{"compound": "Mg4RhCu3", "space_group": "P4/mmm", "method": "DFT-PBEsol", "DOS within ~0.4 eV of EF [states/eV per atom]": 0.395}
{"compound": "Ca₂Cu₄MgSi₃", "space_group": "P4̄m2, tetragonal", "method": "DFT-HSE06", "DOS within ~0.4 eV of EF [states/eV per atom]": 0.310}
{"compound": "Ir₂Si", "space_group": "Pnma, orthorhombic", "system": "substitutional Cu on the Si site (Cu_Si), 12.5% Cu substitution", "method": "DFT-r2SCAN", "DOS within ~0.4 eV of EF [states/eV per atom]": 0.493}
{"compound": "Se₅TaTe₃W₃", "space_group": "P3m1, trigonal", "system": "substitutional Cl on the Se site (Cl_Se) (site 1 of 5), site fraction 1/15", "method": "rMS-RPBEl", "DOS within ~0.4 eV of EF [states/eV per atom]": 0.351}
{"compound": "Co3PtAl4", "space_group": "P4/mmm", "system": "Ni substituting for Co (site 3 of 3), 1 in 12", "method": "r2SCAN+SOC", "DOS within ~0.4 eV of EF [states/eV per atom]": 0.475}
{"compound": "hP16-tungsten triboride", "system": "neutral W vacancy (V_W) (site 2 of 2), calculated in a cell of 48 atoms", "method": "LAK", "DOS within ~0.4 eV of EF [states/eV per atom]": 0.128}
{"compound": "InPd₆Ti", "space_group": "P4/mmm, tetragonal", "system": "substitutional Mn on the Ti site (Mn_Ti), site fraction 1/4", "method": "DFT-r2SCAN", "DOS within ~0.4 eV of EF [states/eV per atom]": 0.599, "electron spin polarization in an energy window around EF [%]": 2.11, "M_tot per cell [μ_B]": 4.544, "highest spin moment of any atom [μ_B]": 4.303}
{"compound": "rutile vanadium dioxide", "space_group": "P4₂/mnm, tetragonal", "system": "substitutional Br on the O site (Br_O), site fraction 1/16", "method": "DFT-r2SCAN", "remark": "doubtful: the cells may differ in a second way, such as a distortion that only some of them made, so their differences needn't come from the stated change", "DOS within ~0.4 eV of EF [states/eV per atom]": 0.213}
{"compound": "InNi₂Sn", "space_group": "Pmm2, orthorhombic", "system": "substitutional Cu on the Ni site (Cu_Ni) (site 1 of 4), site fraction 1/12", "method": "r2SCAN+SOC", "remark": "doubtful: the average over energy may be far from the value at the Fermi level itself, and can even change the other way", "DOS within ~0.4 eV of EF [states/eV per atom]": 0.469}
{"compound": "Ga₂MoNi₉", "space_group": "P4/mmm, tetragonal", "system": "neutral antisite Ga on the Mo sublattice (Ga_Mo), calculated in a cell of 48 atoms", "method": "vdW-DF3-opt2", "DOS within ~0.4 eV of EF [states/eV per atom]": 0.811}
{"compound": "Ba₂Ga₃Sn₅", "space_group": "P4̄m2, tetragonal", "method": "DFT-HSE06", "DOS within ~0.4 eV of EF [states/eV per atom]": 0.356}
{"compound": "Nb₁₀Ti", "space_group": "C2/m, monoclinic", "method": "DFT-r2SCAN", "DOS within ~0.4 eV of EF [states/eV per atom]": 1.409}
{"compound": "AlMgSn₂Sr", "space_group": "I4̄m2, tetragonal", "system": "neutral interstitial N atom (Nᵢ), calculated in a cell of 45 atoms", "method": "DFT-r2SCAN", "DOS within ~0.4 eV of EF [states/eV per atom]": 0.324}
{"compound": "L12 Rh₃Ta", "method": "optB88-vdW", "DOS within ~0.4 eV of EF [states/eV per atom]": 0.621}
{"compound": "InSn₃Te₄", "space_group": "P4/mmm, tetragonal", "system": "substitutional Ga on the Sn site (Ga_Sn) (site 1 of 2), site fraction 1/12", "method": "DFT-r2SCAN", "DOS within ~0.4 eV of EF [states/eV per atom]": 0.271}
{"compound": "SrCa2Ni9", "space_group": "R-3m", "method": "DFT-PBEsol", "DOS within ~0.4 eV of EF [states/eV per atom]": 1.136, "electron spin polarization in an energy window around EF [%]": -26.64, "highest spin moment of any atom [μ_B]": 0.332, "excess enthalpy over a mechanical mixture of R3̄m CaNi₃ and R3̄m SrNi₃ [meV atom⁻¹]": -2.484}
{"compound": "AsPt₈S₁₂Se₁₁Zr₄", "space_group": "P3m1, trigonal", "method": "rVV10", "DOS within ~0.4 eV of EF [states/eV per atom]": 0.184}
{"compound": "NpPd2Si2", "space_group": "I4/mmm", "method": "mBEEF", "remark": "not the ground state", "DOS within ~0.4 eV of EF [states/eV per atom]": 1.137, "electron spin polarization in an energy window around EF [%]": 47.01, "highest spin moment of any atom [μ_B]": 3.687}
{"compound": "Hf6VAs2", "space_group": "P31m", "system": "Nb substituting for Hf (12-fold site), 1 in 18", "method": "DFT-r2SCAN", "DOS within ~0.4 eV of EF [states/eV per atom]": 0.689}
{"compound": "Sr2Pt4Zn3In", "space_group": "P-4m2", "method": "DFT-HSE06", "DOS within ~0.4 eV of EF [states/eV per atom]": 0.296}
{"compound": "CCaRu", "space_group": "P4/nmm, tetragonal", "method": "DFT (LDA)", "DOS within ~0.4 eV of EF [states/eV per atom]": 0.453}
{"compound": "Co₅Cu₂Ni", "space_group": "Pmm2, orthorhombic", "system": "substitutional Mn on the Co site (Mn_Co) (next to 8 Co and 4 Cu), site fraction 1/20", "method": "DFT-r2SCAN", "DOS within ~0.4 eV of EF [states/eV per atom]": 0.811, "electron spin polarization in an energy window around EF [%]": -64.57, "M_tot per cell [μ_B]": 41.17, "highest spin moment of any atom [μ_B]": 3.514}
{"compound": "Al4Ta2C5", "space_group": "C2/m", "system": "neutral C vacancy (next to 3 Al and 3 Ta), 33-atom cell", "method": "rev-vdW-DF2", "DOS within ~0.4 eV of EF [states/eV per atom]": 0.144}
{"compound": "MgPd₂Zr", "space_group": "P4/mmm, tetragonal", "method": "r2SCAN-L", "DOS within ~0.4 eV of EF [states/eV per atom]": 0.751}
{"compound": "Zr2V3Al", "space_group": "R-3m", "system": "Si substituting for Al, 1 in 4", "method": "DFT-r2SCAN", "DOS within ~0.4 eV of EF [states/eV per atom]": 1.434}
{"compound": "Au₃Ba₂Ge", "space_group": "Pmm2, orthorhombic", "system": "substitutional Pd on the Au site (Pd_Au) (next to 3 Au), 8.33% Pd substitution", "method": "DFT-PBEsol", "DOS within ~0.4 eV of EF [states/eV per atom]": 0.521}
{"compound": "BiPt₂Y₂", "space_group": "P4/mbm, tetragonal", "system": "neutral antisite Y on the Pt sublattice (Y_Pt), calculated in a cell of 30 atoms", "method": "rev-vdW-DF2", "remark": "doubtful", "DOS within ~0.4 eV of EF [states/eV per atom]": 0.485}
{"compound": "Ba5Ga5Si", "space_group": "P-6m2", "system": "Sb substituting for Si, 1 in 4", "method": "HISS", "remark": "doubtful", "DOS within ~0.4 eV of EF [states/eV per atom]": 0.212}
{"compound": "CoNi₃Pt₄Si₄", "space_group": "Pm, monoclinic", "system": "neutral Si vacancy (V_Si) (next to 2 Co, 4 Ni and 3 Pt), calculated in a cell of 24 atoms", "method": "DFT-HSE06", "DOS within ~0.4 eV of EF [states/eV per atom]": 0.358}
{"compound": "Pd₆S", "space_group": "P3̄1c, trigonal", "system": "substitutional Pt on the Pd site (Pt_Pd), site fraction 1/36", "method": "HISS", "DOS within ~0.4 eV of EF [states/eV per atom]": 0.318}
{"compound": "TaRu5Al4", "space_group": "P4/mmm", "system": "Mn substituting for Ru (next to 4 Al, 6 Ru and 4 Ta), 1 in 20", "method": "r2SCAN+rVV10", "DOS within ~0.4 eV of EF [states/eV per atom]": 0.549}
{"compound": "AlGa", "space_group": "Amm2", "method": "DFT-PBEsol", "DOS within ~0.4 eV of EF [states/eV per atom]": 0.379}